We ran PBEsol ΔSCF on r²SCAN+rVV10 geometries on a C atom (in C4H11NSi; bonded to 3 H and C; C-C 1.52 Å) of reacted SiH3(NEt2) (split into C4H11NSi (on Al and Ru) and 2 × H (on Ru)) on clean (110)-oriented RuAl surface (surface concentration Γ = 1.00 nm⁻²) (remark: not checked against measurements; other products may be lower; the hole is probably overscreened in this small cell; a charge-transfer final state, so the main line may lie higher) and found that its core-level C 1s binding-energy shift (relative to C bonded to 3 H and C in gaseous SiH3(NEt2), after adding the adsorbate-free surface's work function) is -0.44 eV.

When a C atom (in C5H3F6O2; bonded to 3 F and C; one of 2 alike) of reacted hexafluoroacetylacetone (enol) (turned into C5H3F6O2 (with H from the slab, on Si)) on fully H-covered Si(111) (one terminal H per top Si) (surface concentration Γ = 0.87 nm⁻²) is calculated with r²SCAN ΔSCF on r²SCAN+rVV10 geometries (remark: not checked against measurements; other products may be lower; less sure, as electrons probably drifted into a level that the hole pulls down), the C 1s BE shift relative to the C site in gaseous H(hfac) with bonds to 3 F and C and heavy-atom neighbors at 1.34, 1.34, 1.34 and 1.52 Å is -2.06 eV and the final-state (screening) part of the C 1s shift (relative to C bonded to 3 F and C in gaseous Hhfac, 1.34, 1.34, 1.34 and 1.52 Å from its heavy neighbours) is -1.07 eV.

When a C atom (bonded to 3 H and C; one of 8 alike) of intact adsorbed Ti(OiPr)4 on clean (0001)-oriented α-Al2O3 surface (surface concentration Γ = 0.73 nm⁻²) is calculated with PBEsol ΔSCF on r²SCAN+rVV10 geometries (remark: not checked against measurements), the core-level C 1s binding-energy shift (relative to C bonded to 3 H and C in gaseous Ti(OiPr)4) is -0.17 eV.

We ran PBEsol ΔSCF on HSE06 geometries on a C atom (bonded to 1 C at 1.64 Å and 3 Si at 1.90 to 1.93 Å; 2.6 Å from the defect's centre; 1.3 Å into the 4H-SiC from the interface at the Si face (0001) of 4H-SiC) at a regular C-C bond with added H (charge +1; 0.2 Å into the 4H-SiC from the interface at the Si face (0001) of 4H-SiC) in a stack of SiO2 on the {0001} faces of 4H-SiC (structural model 4) (remark: atoms' shifts narrowly missed their lab check; one small model of the interface; the passivant doesn't stay bonded at the defect) and found that its C 1s core-level shift relative to the same atom in the defect-free structure is 0.39 eV, its initial-state term of ΔE_B(C 1s) relative to the same atom in the defect-free model is 0.40 eV and its C 1s ΔBE, final-state part (with defect minus without, same atom) is -0.01 eV.

We ran RPBE ΔSCF on r²SCAN+rVV10 geometries on a C atom (in C6H18HfN3; bonded to 3 H and N; C-N 1.47 Å; one of 5 alike) of the adsorbed product of the step Hf(NMe2)4 → Hf(NMe2)3* + NMe2* on adsorbate-free Mo(110) (surface concentration Γ = 0.89 nm⁻²) (remark: not checked against measurements; the product may have lower forms) and found that its C 1s CLS (reference: C bonded to 3 H and N in gaseous Hf(NMe2)4, adsorbate-free surface WF added) is -0.90 eV.

We ran r²SCAN ΔSCF on r²SCAN+rVV10 geometries on a C atom (in C12H14Hf; bonded to 3 C and Hf; one of 2 alike) of the adsorbed product of the step O-Hf(MeCp)2(OMe)* + H → O-Hf(MeCp)2* + MeOH (earlier: Hf(MeCp)2Me(OMe) binds at O-H and loses Me as CH4) on α-cristobalite SiO2 (101) with silanol number α_OH = 4.9 nm⁻² (single silanols) (surface concentration Γ = 0.61 nm⁻²) (remark: not checked against measurements; the product may have lower forms) and found that its core-level C 1s binding-energy shift (relative to C bonded to 3 C and Hf in gaseous Hf(MeCp)2Me(OMe)) is 0.02 eV, its initial-state part of the C 1s shift (relative to C bonded to 3 C and Hf in gaseous Hf(MeCp)2Me(OMe)) is 0.56 eV and its final-state (screening) part of the C 1s shift (relative to C bonded to 3 C and Hf in gaseous Hf(MeCp)2Me(OMe)) is -0.54 eV.

We ran HSE06 ΔSCF on r²SCAN+rVV10 geometries on a C atom (in C4H10Ga; bonded to 3 H and C; one of 2 alike) of reacted GaEt3 (split into C4H10Ga (on O) and C2H5 (on Ga)) on bare amorphous InGaZnO4 (coverage 0.86 per nm²) (remark: not checked against measurements; one small patch, and a learned potential made the glass; other products may be lower) and found that its carbon 1s core-electron binding energy shift (ΔCEBE) relative to the C site bonded to 3 H and one C in gaseous Ga(C2H5)3 is -0.46 eV.

When a C atom (bonded to H and 2 C, and to Ir of the surface; C-C 1.44 to 1.45 Å, C-surface Ir 2.34 Å) of intact adsorbed CoCp2 on adsorbate-free Ir(111) (surface concentration Γ = 0.98 nm⁻²) is calculated with r²SCAN ΔSCF on r²SCAN+rVV10 geometries (remark: not checked against measurements; partly dissociated, with a bond stretched by over 18%), the C 1s chemical shift from carbon bonded to 4 H in the free CH4 molecule, vacuum-referenced by adding the adsorbate-free surface's work function is -1.04 eV, the initial-state C 1s binding energy shift (vs. C bound to 4 H in gaseous CH4, work function of the adsorbate-free surface added) is 3.25 eV and the relaxation contribution to the C 1s chemical shift relative to C bonded to 4 H in the free CH4 molecule, after addition of the adsorbate-free substrate's work function is -4.29 eV.

We ran r²SCAN ΔSCF on r²SCAN+rVV10 geometries on a C atom (in C9H24HfN3; bonded to 3 H and N; C-N 1.45 Å) of the adsorbed product of the step O-H* + Hf(NEtMe)4 → O-Hf(NEtMe)3* + HNEtMe on (111) facet of In2O3 in the bixbyite structure, hydroxylated to 3.4 bridging OH per nm² (surface concentration Γ = 0.56 nm⁻²) (remark: not checked against measurements; the product may have lower forms) and found that its change in C 1s binding energy from its value for C bonded to 3 H and one N in tetrakis(ethylmethylamido)hafnium(IV) vapour is -1.22 eV, its initial-state contribution to the C 1s core-level shift relative to C bonded to 3 H and N in gas-phase Hf(NEtMe)4 is -0.53 eV and its relaxation contribution to the C 1s chemical shift, referenced to C bonded to 3 H and one N in the free Hf(NEtMe)4 molecule is -0.69 eV.

We ran r²SCAN ΔSCF on r²SCAN+rVV10 geometries on a C atom (bonded to 3 H and C) of intact adsorbed EtOH on adsorbate-free W(110) (surface concentration Γ = 0.88 nm⁻²) (remark: not checked against measurements) and found that its core-level C 1s binding-energy shift (relative to C bonded to 3 H and C in gaseous EtOH, after adding the adsorbate-free surface's work function) is -0.57 eV, its initial-state part of the C 1s shift (relative to C bonded to 3 H and C in gaseous EtOH, after adding the adsorbate-free surface's work function) is 1.57 eV and its final-state (screening) part of the C 1s shift (relative to C bonded to 3 H and C in gaseous EtOH, after adding the adsorbate-free surface's work function) is -2.14 eV.

We ran PBEsol ΔSCF on r²SCAN+rVV10 geometries on a C atom (bonded to 2 H and 2 C) of intact adsorbed (2,4-dimethylpentadienyl)(ethylcyclopentadienyl)ruthenium on (2×2)-O_hcp/Ru(0001) at θ_O = 0.25 (surface concentration Γ = 0.99 nm⁻²) (remark: not checked against measurements; the hole is probably overscreened in this small cell) and found that its core-level C 1s binding-energy shift (relative to C bonded to 2 H and 2 C in gaseous Ru(EtCp)(dmpd), after adding the adsorbate-free surface's work function) is -0.01 eV.

We ran RPBE ΔSCF on r²SCAN+rVV10 geometries on a C atom (bonded to 3 H and C; C-C 1.54 Å) of intact adsorbed AlEt3 on pristine CoSi2(111) terminated by a complete Si–Co–Si triple layer (surface concentration Γ = 0.91 nm⁻²) (remark: not checked against measurements; at best metastable, as a reacted form is lower) and found that its core-level C 1s binding-energy shift (relative to C bonded to 3 H and C in gaseous AlEt3, after adding the adsorbate-free surface's work function) is -1.02 eV.

When a C atom (bonded to H, 2 C and Zr; one of 5 alike) of intact adsorbed ZrCp(NMe2)3 on amorphous HfO2 with 6.7 OH per nm² (coverage 0.84 per nm²) is calculated with r²SCAN ΔSCF on r²SCAN+rVV10 geometries (remark: not checked against measurements; one small patch, and a learned potential made the glass; a bond of the surface opens), the core-level C 1s binding-energy shift (relative to C bonded to H, 2 C and Zr in gaseous ZrCp(NMe2)3) is -0.54 eV, the initial-state part of the C 1s shift (relative to C bonded to H, 2 C and Zr in gaseous ZrCp(NMe2)3) is 0.22 eV and the final-state (screening) part of the C 1s shift (relative to C bonded to H, 2 C and Zr in gaseous ZrCp(NMe2)3) is -0.76 eV.

We ran r²SCAN ΔSCF on the C-Ge pair (CN–GeSi) in β-silicon nitride (charge +1, on the N site with 3 Si at 1.73 Å, atom: C with 1 N at 1.69 Å, 2 Si at 1.89 to 1.90 Å and 1 Ge at 1.95 Å, part of the defect) (remark: such values missed their lab check) and found that its C 1s core-level shift with respect to C_Si in the 0 charge state is -4.33 eV, its initial-state contribution to the C 1s core-level shift relative to substitutional C on the Si site in charge state 0 is -3.89 eV and its core-hole screening contribution to the C 1s binding-energy shift with respect to substitutional C_Si with charge 0 is -0.44 eV.

When Sn on C's site next to interstitial H in C (space group Fd-3m) (charge +1, atom: C with 4 C at 1.54 to 1.55 Å and 1 Sn at 2.57 Å, 1.8 Å from the defect) is calculated with r²SCAN ΔSCF (remark: such values missed their lab check), the change in carbon 1s binding energy from its perfect-crystal value is 1.42 eV, the C 1s BE shift due to initial-state effects, relative to the perfect lattice is 1.59 eV and the ΔE_B(C 1s) due to final-state effects (vs. the pristine host) is -0.17 eV.

When a C atom (bonded to 3 H and Ga, and to Ni of the surface) of intact adsorbed GaMe3 on clean NiSi(010) surface (indexed in Pnma with b as the shortest axis) (surface concentration Γ = 0.89 nm⁻²) is calculated with PBEsol ΔSCF on r²SCAN+rVV10 geometries (remark: not checked against measurements; the thin slab distorts; the surface is metastable, as it has a lower form; at best metastable, as a reacted form is lower), the chemical shift ΔE_b of the C 1s core level, vacuum-referenced by adding the adsorbate-free surface's work function, relative to C bound to 3 H and Ga in an isolated Ga(CH3)3 molecule is -1.45 eV.